Q: What does r²SCAN give for TiNbO4 (P2_1/c)?
A: The theoretical density is 5.06 g/cm3, the signed distance to the hull of all other phases (positive above) is 25 meV/atom, the cohesion energy is 6.77 eV atom⁻¹ and the total density of states (TDOS) at E_F is 0.37 per eV per atom.

Q: What does r²SCAN give for PbCeGe2O8 (I-4)?
A: The net magnetization is 0.00 μ_B/atom.

Task: estimate the the study of a defect (r²SCAN+rVV10, against HSE06's band edges, with one trapped carrier's self-interaction removed) result for Al on Si's site in Be2SiS2Br4 (Fdd2).
Answer: defect formation energy at mid-gap under the most favorable growth conditions 0.51 eV

Task: estimate the r²SCAN result for Ni3Ga2Al (11-20) (P-3m1) (spin-unpolarized).
Answer: E_surf 1.41 J/m2

Q: What does r²SCAN give for TaPtAl (Cmcm)?
A: The enthalpy of formation is -0.73 eV atom⁻¹.

Task: estimate the r²SCAN result for Hf3Si2 (P4/mbm).
Answer: compression modulus 150 GPa

Q: What does r²SCAN+rVV10 give for As2SeS2 (P21/c)?
A: The calculated lowest direct bandgap is 1.38 eV.

Task: estimate the r²SCAN+rVV10 result for NaDyO2 (I4_1/amd).
Answer: electron density-of-states effective mass 0.74 m₀, hole density-of-states effective mass 8.32 m₀, minimum energy separation to the next conduction band for states near the CBM 0.03 eV, electron effective mass in the lightest direction 0.47 m₀, largest principal value of the conduction-band effective mass tensor 0.97 m₀ and energy separation between the CBM and the opposite-spin conduction band edge 0.00 eV

Q: What does r²SCAN give for FeCo5Rh2 (Amm2)?
A: The V/N is 11.8 Å^3/atom.

Q: What does r²SCAN+D4 give for Hf2ZrSe6 (P-3m1)?
A: The compression modulus is 29 GPa.

In experiments on WO3 (P21/c), the formation enthalpy is -201.45 kcal/mol (298 K, yellow form).
Task: estimate the HSE06 result for WO3 (P31m).
Answer: enthalpy of formation -2.11 eV atom⁻¹

Task: estimate the PBEsol result for Ti3Nb2B4C4 (R-3m).
Answer: enthalpy of formation -0.65 eV atom⁻¹

Task: estimate the r²SCAN result for ordered Hf0.5Ti0.5W2 (F-43m).
Answer: theoretical density 15.04 g/cm3, signed distance to the hull of all other phases (positive above) 61 meV/atom, cohesion energy 7.21 eV atom⁻¹ and total density of states (TDOS) at E_F 0.36 per eV per atom

Q: What does vdW-DF-cx give for SiTe2 (10-11) (P-3m1)?
A: The workfunction is 5.16 eV.

Task: estimate the r²SCAN result for Ca2ZrO4 (Pbca).
Answer: enthalpy of formation -3.45 eV atom⁻¹

Q: What does r²SCAN give for C49 HfSi2 (Cmcm)?
A: The net magnetization is 0.00 μ_B/atom.

Task: estimate the r²SCAN+rVV10 result for Sc2Zr8O19 (001) (P-4m2) (remark: about 1.1 eV more on a face of like energy; a learned potential puts a cut that couldn't be used 0.24 J/m² lower; the crystal distorts in a learned potential).
Answer: depth of the conduction band minimum below the vacuum level in semilocal DFT 3.48 eV and semilocal IP 6.47 eV

Q: What does r²SCANh give for Ag11Hg6Ge6SbS24 (P1)?
A: The calculated band gap E_g is 1.30 eV.

Task: estimate the r²SCAN+rVV10 result for Rb2Sb3 (Fmmm).
Answer: net magnetization 0.00 μ_B/atom

Q: What does r²SCAN+rVV10 give for ordered Nd2Te0.5Se2.5 (P2_1/m)?
A: The compression modulus is 68 GPa.

Q: What does HSE06 give for Ba2Cd2As2S (R-3m)?
A: The calculated lowest direct bandgap is 1.38 eV and the calculated E_g^SOC is 1.27 eV.

Task: estimate the r²SCAN result for Nb6AlBi (P4/mmm).
Answer: V/N 19.8 Å^3/atom

Task: estimate the PET-OMat corrected by r²SCAN+U, by classical dynamics result for Y2CuO4 (Cmce).
Answer: activation energy for O diffusion with 2% O vacancies from MD with a DFT-corrected potential 1.00 eV and log₁₀ σ_O (ionic, 1200 K, 2% of O sites vacant, value or upper limit) -1.06 log₁₀ of S/cm

Task: estimate the HSE06 result for Ca7Pb2Ge7F48 (R3).
Answer: calculated E_g^SOC 5.03 eV